Calculated properties

trigonal VRuSrO6 in P3, #143 by r²SCAN => average atomic basin volume of strontium from Bader analysis 17.5 Å³, average atomic basin volume of ruthenium from Bader analysis 10.1 Å³, average atomic basin volume of vanadium from Bader analysis 6.3 Å³, average atomic basin volume of oxygen from Bader analysis 14.4 Å³
cubic Be13Yb in Fm-3c, #226 by r²SCAN => optical reflectivity R at 450 nm 45 %, optical reflectivity R at 550 nm 54 %, optical reflectivity R at 633 nm 55 %, optical reflectivity R at 650 nm 55 %
orthorhombic CuLi2BrCl2 in Cmc2_1, #36 by HSE => calculated band gap 4.21 eV
orthorhombic Ir3Zr2Hf in Immm, #71 by r²SCAN => elastic stiffness C11 273 GPa, elastic stiffness C12 188 GPa, elastic stiffness C13 124 GPa, elastic stiffness C22 326 GPa, elastic stiffness C23 155 GPa, elastic stiffness C33 328 GPa